## BaAu2BiP (P21/m)
HSE06 results
calculated band gap: 0.00 eV

## TlNaCs₂I₄ (P2/m, No. 10)
r2SCAN+rVV10 shifted to the HSE06 gap results
refractive index at 589 nm (nearly perpendicular to the ab plane): 1.94
refractive index at 589 nm (along b): 1.95
refractive index at 589 nm (at 9° from a): 1.97